First-principles data

Within r²SCAN+rVV10, a C atom (in C2H7NOSb; bonded to 3 H and N; C-N 1.46 Å) of the adsorbed product of the step O-Sb(NMe2)2* + H2O → O-Sb(NMe2)(OH)* + HNMe2 (earlier: Sb(NMe2)3 binds at O-H and loses NMe2 as HNMe2) on α-cristobalite SiO2(101) with 4.9 single silanols per nm² (coverage 0.61 per nm²) (remark: the product may have lower forms) is found to have a min. C-H bond distance of 1.09 Å, a longest C–H bond length of 1.10 Å and a perpendicular height above the outermost heavy atom of the adsorbate-free substrate of 2.2 Å.
A C atom (in C6H17HfN2O; bonded to 3 H and N; one of 2 alike) of the adsorbed product of the step O-Hf(NEtMe)3* + H2O → O-Hf(NEtMe)2(OH)* + HNEtMe (earlier: Hf(NEtMe)4 binds at O-H and loses NEtMe as HNEtMe) on hydroxylated monoclinic ZrO2(001) surface (7.5 bridging OH/nm²) (adsorbate coverage of 0.93 per nm²) was studied in r²SCAN+rVV10 (remark: the product may have lower forms), where its min. C-H bond distance equals 1.09 Å, its longest C–H bond length equals 1.10 Å, its interatomic distance between bonded C and N atoms equals 1.45 Å and its perpendicular height above the outermost heavy atom of the adsorbate-free substrate equals 3.8 Å.
A C atom (in C12H30N3Ti; bonded to 2 H, N and C; one of 6 alike) of the adsorbed product of the step O-H* + Ti(NEt2)4 → O-Ti(NEt2)3* + HNEt2 on hydroxylated anatase TiO2(001) at a terminal OH coverage of 4.7 nm⁻² (adsorbate coverage of 0.78 per nm²) was studied in r²SCAN+rVV10 (remark: the real surface's full reconstruction is left out; the product may have lower forms), where its min. C-H bond distance equals 1.09 Å, its longest C–H bond length equals 1.10 Å, its interatomic distance between bonded C and N atoms equals 1.45 Å, its d_C-C equals 1.53 Å and its perpendicular height above the outermost heavy atom of the adsorbate-free substrate equals 4.0 Å.
Within r²SCAN+rVV10, a C atom (bonded to 3 H and N; C-N 1.48 Å; one of 4 alike) of intact adsorbed ZrCp(NMe2)3 on bare β-Si3N4(0001) (coverage 0.67 per nm²) (remark: the surface is metastable, as it has a lower form; partly dissociated, with a bond stretched by over 18%) is found to have a min. C-H bond distance of 1.08 Å, a longest C–H bond length of 1.09 Å and a perpendicular height above the outermost heavy atom of the adsorbate-free substrate of 1.8 Å.
A C atom (in C4H10AlO; bonded to 3 H and Al) of the adsorbed product of the step AlMe2(OiPr) → AlMe(OiPr)* + Me* on bare wurtzite ZnO(10-10) (coverage 0.75 per nm²) was studied in r²SCAN+rVV10 (remark: the product may have lower forms), where its min. C-H bond distance equals 1.09 Å, its longest C–H bond length equals 1.10 Å, its interatomic distance between bonded C and Al atoms equals 1.95 Å and its perpendicular height above the outermost heavy atom of the adsorbate-free substrate equals 2.9 Å.
Within r²SCAN+rVV10, a C atom (bonded to 3 H and Hf, and to Hf of the surface) of intact adsorbed HfCp2Me2 on OH-terminated m-HfO2(-111) (terminal OH: 2.3 nm⁻², bridging OH: 2.3 nm⁻²) (adsorbate coverage of 0.76 per nm²) is found to have a min. C-H bond distance of 1.09 Å, a longest C–H bond length of 1.10 Å, an interatomic distance between bonded C and Hf atoms of 2.26 Å, a length of the C-Hf bond to the substrate of 2.78 Å and a perpendicular height above the outermost heavy atom of the adsorbate-free substrate of 1.1 Å.
Within r²SCAN+rVV10, a C atom (bonded to 2 H, O and C; one of 4 alike) of intact adsorbed Si(OEt)4 on amorphous Al2O3 surface at a coverage of 7.2 OH per nm² (adsorbate coverage of 0.45 per nm²) (remark: one small patch, and a learned potential made the glass; the surface is metastable, as it has a lower form) is found to have a min. C-H bond distance of 1.08 Å, a longest C–H bond length of 1.09 Å, an interatomic distance between bonded C and O atoms of 1.48 Å, a d_C-C of 1.51 Å and a perpendicular height above the outermost heavy atom of the adsorbate-free substrate of 1.0 Å.
A C atom (bonded to 3 H and B, and to Si of the surface) of intact adsorbed BMe3 on pristine NiSi(010) in the Pnma setting with b as the smallest lattice parameter (adsorbate coverage of 0.89 per nm²) was studied in r²SCAN+rVV10 (remark: the thin slab distorts; the surface is metastable, as it has a lower form), where its min. C-H bond distance equals 1.09 Å, its longest C–H bond length equals 1.10 Å, its interatomic distance between bonded C and B atoms equals 1.75 Å, its length of the C-Si bond to the substrate equals 2.16 Å and its perpendicular height above the outermost heavy atom of the adsorbate-free substrate equals 2.0 Å.
Within r²SCAN+rVV10, a C atom (in C2H5O; bonded to 2 H, O and C) of reacted EtOH (split into C2H5O (on Ti) and H (on Ti)) on pristine Ti(0001) (adsorbate coverage of 0.84 per nm²) (remark: other products may be lower) is found to have a min. C-H bond distance of 1.09 Å, a longest C–H bond length of 1.10 Å, an interatomic distance between bonded C and O atoms of 1.45 Å, a d_C-C of 1.51 Å and a perpendicular height above the outermost heavy atom of the adsorbate-free substrate of 2.7 Å.
A C atom (in C2H4; bonded to 2 H and C, and to 3 W of the surface) of the adsorbed product of the step Et* → CH2=CH2* + H* (earlier: Et is adsorbed alone) on bare W(110) (coverage 0.88 per nm²) was studied in r²SCAN+rVV10 (remark: the product may have lower forms), where its min. C-H bond distance equals 1.10 Å, its longest C–H bond length equals 1.16 Å, its d_C-C equals 1.51 Å, its distance from C to the nearest surface W atom equals 2.34 Å, its largest C(adsorbate)–W(surface) bond distance equals 2.46 Å and its perpendicular height above the outermost heavy atom of the adsorbate-free substrate equals 1.8 Å.
A C atom (in CH3; bonded to 3 H, and to Al of the surface) of reacted AlMe2(OiPr) (split into C4H10AlO (on Al and N) and CH3 (on Al)) on bare AlN(10-10) (coverage 0.59 per nm²) was studied in r²SCAN+rVV10 (remark: other products may be lower), where its min. C-H bond distance equals 1.09 Å, its longest C–H bond length equals 1.10 Å, its length of the C-Al bond to the substrate equals 1.98 Å and its perpendicular height above the outermost heavy atom of the adsorbate-free substrate equals 2.0 Å.
Within r²SCAN+rVV10, a C atom (in C6H19N3OTa; bonded to 3 H and N; one of 6 alike) of the adsorbed product of the step O-Ta(NMe2)4* + H2O → O-Ta(NMe2)3(OH)* + HNMe2 (earlier: Ta(NMe2)5 binds at O-H and loses NMe2 as HNMe2) on hydroxylated hexagonal La2O3(0001) (10.0 OH/nm²) (adsorbate coverage of 0.83 per nm²) (remark: one of several forms of this termination; the surface is metastable, as it has a lower form; the product may have lower forms) is found to have a min. C-H bond distance of 1.09 Å, a longest C–H bond length of 1.10 Å, an interatomic distance between bonded C and N atoms of 1.45 Å and a perpendicular height above the outermost heavy atom of the adsorbate-free substrate of 3.4 Å.